molybdenum (Im3̄m, No. 229), free-standing (110) nanofilm (thickness 0.22 nm), 1-atomic-layer slab, [11̄1̄] transport direction, 300 K
functional: PBEsol + non-self-consistent spin-orbit coupling on rescaled r2SCAN geometries
remark: not checked against measurements; the relaxation wasn't fully converged; functionals differ widely on its moments
ballistic-limit G/W (chemical potential shift Δμ = -0.2 eV): 9.90 G₀/nm
ballistic-limit G/W (chemical potential shift Δμ = -0.1 eV): 9.99 G₀/nm
ballistic-limit G/W (chemical potential shift Δμ = +0.1 eV): 10.6 G₀/nm
ballistic-limit G/W (chemical potential shift Δμ = +0.2 eV): 10.8 G₀/nm

a-HfO₂ (6.7 OH/nm²), reaction O-H* + Ru(chd)(CO)3 → O-Ru(CO)3(chd·H)* (Ru(chd)(CO)3 = tricarbonyl(1,3-cyclohexadiene)ruthenium), surface cell area 1.19 nm²
functional: rev-vdW-DF2//r2SCAN+rVV10
remark: not checked against measurements; includes a surface proton's move; one patch of a glass that a learned potential made
reaction energy to the adsorbed products, relative to the separated reactants: 0.81 eV

short-circuited SrRuO₃/BaTiO₃/SrRuO₃ (001) capacitor with a tetragonal P4mm film and SrO-terminated electrodes, 17 cation planes thick, ending in TiO2, cubic perovskite SrRuO3 strained to fit the film, abrupt single-domain model, with Zr in place of all the outermost cations at its top interface, polarized toward the top interface
functional: r2SCAN+rVV10
remark: not checked against measurements
normal component of the electric field within the film (negative if directed against the polarisation): -1.6 MV/cm

gaseous PdO2, name: palladium dioxide
functional: ωB97M-V//ωB97X-D3(BJ)
remark: a ground state's spin is unsure; spin-contaminated
spin multiplicity of the lowest electronic state: 3

gas-phase DI channel e⁻ + HfOBr₂ → 2e⁻ + HfBr₂⁺ + O
functional: ωB97M-V//ωB97X-D3(BJ)
remark: not checked against measurements
thermodynamic threshold (T = 0 K): 14.73 eV

SiClF3 adsorbed on Si-terminated IrSi(011) (axes b < a < c)
functional: optB88-vdW//rev-vdW-DF2
remark: the same calculation in rev-vdW-DF2 missed its lab check
adsorption energy E_ads (negative = bound): -0.39 eV
ΔE_form (ref. HF(g), SiH₄(g), HCl(g), H₂(g)): -5.21 eV

diamond cubic Si (Fd-3m), As on Si's site next to a vacancy of Si, charge 0, spin 1/2, about Cs symmetry, nucleus: Si with 3 Si at 2.36 to 2.49 Å, 3.66 Å from the atom with the most spin, mean of 2 alike
functional: DD-PBE0 on HSE06 geometries
local spin population from Voronoi analysis: 0.027 electrons

lithium interstitial in amorphous InGaZnO₄, total charge +1, E_F halfway between the band edges, sample mean over cells with the metal at each cell's lowest-energy site
functional: HSE06 on r2SCAN geometries
remark: not checked against measurements; a learned potential made the glass
solution energy relative to an isolated Li atom: -5.21 eV